## B6ScV2 [#191]
GGA-PBEsol results
remark: without LO-TO splitting
highest-frequency Γ mode without LO–TO splitting: 987 cm-1

## Al2AsGa3Sb4 [#160]
PET-OMAD-S (machine-learned potential) results
bulk modulus B: 52 GPa

## CsHPd2 [#227]
GGA-PBEsol results
νH: 0.364
speed of sound (longitudinal, polycrystalline): 3.433 km s⁻¹
polycrystalline shear wave velocity: 1.589 km s⁻¹
θD from the mean sound velocity: 203.8 K

## MgZnO2 [R-3m]
HSE06+BSE results
ground-state direct-exciton binding energy: 0.416 eV
real part of the complex refractive index at 589 nm with excitonic effects: 1.955

## Al4As2InSb3 [#8], +2% uniaxial strain along [010]
HSE results
remark: without LO-TO splitting
highest-frequency Γ mode without LO–TO splitting: 343 cm-1

## Ga4PSb3 [#215], -4.5% uniaxial strain along [111]
r²SCAN results
min. optical phonon freq. at Γ (imag. as negative): 60.97 cm-1

## Fe2NiW [#123], at 5 GPa
EAM (force field) results
remark: doubtful: it relaxed to a cell whose proportions differ from the given one's by over 8%
min. optical phonon freq. at Γ (imag. as negative): 114.8 cm-1

## Al2TaV [#123]
MACE-MPA-0 (machine-learned potential) results
min. optical phonon freq. at Γ (imag. as negative): 109.4 cm-1